Crystal & Case & Theory & Remark & Result \\
\hline
bare (110) face of tungsten & SiH2I2 adsorbed on a full inhibitor layer of butanethiol (bound by BuSH → C4H9* + S* + ½ H2; 2.7 per nm²), 1.48 nm² cell, gas at 10 Pa & transition-state theory on optB88-vdW//r²SCAN+rVV10 & not checked against measurements; with estimated vibrations & base-10 logarithm of the equilibrium fractional coverage of the intact adsorbate at 400 °C, without reactions -8.5 \\
bare Ru(0001) & tricarbonyl(1,3-cyclohexadiene)ruthenium adsorbed on a full inhibitor layer of aniline (bound by aniline → C6H6N* + ½ H2; 1.9 per nm²), 1.57 nm² cell, gas at 10 Pa & transition-state theory on rev-vdW-DF2//r²SCAN+rVV10 & not checked against measurements; with estimated vibrations & base-10 logarithm of the equilibrium fractional coverage of the intact adsorbate at 250 °C, without reactions -7.9 \\
OH-terminated amorphous SiO2 (4.1 OH nm⁻²) & pentanenitrile adsorbed, 1.45 nm² cell, gas at 10 Pa & transition-state theory on HSE06-D3(BJ)//r²SCAN+rVV10 & not checked against measurements; one patch of a glass that a learned potential made; the slab has a lower form & base-10 logarithm of the equilibrium fractional coverage of the intact adsorbate at 250 °C, without reactions -2.1 \\
amorphous Si3N4 with 4.3 NH2 and 4.3 NH per nm² & tetrakis(dimethylamido)hafnium adsorbed on a full inhibitor layer of dichlorodimethylsilane (bound by SiMe2Cl2 + H* → SiC2H6Cl* + HCl; 2.6 per nm²), less one molecule per cell,, 1.16 nm² cell, gas at 10 Pa & transition-state theory on ωB97M-V//r²SCAN+rVV10 & not checked against measurements; one patch of a glass that a learned potential made; the slab has a lower form; with estimated vibrations & base-10 logarithm of the equilibrium fractional coverage of the intact adsorbate at 250 °C, without reactions -6.3 \\
amorphous Al2O3 with 7.2 OH per nm², carrying the product of Mo(cht)(CO)3 → Mo(cht)(CO)2* + CO & H2 adsorbed, 1.11 nm² cell, gas at 10 Pa & transition-state theory on HSE06-D3(BJ)//r²SCAN+rVV10 & not checked against measurements; one patch of a glass that a learned potential made; the slab has a lower form & base-10 logarithm of the equilibrium fractional coverage of the intact adsorbate at 250 °C, without reactions -7.5 \\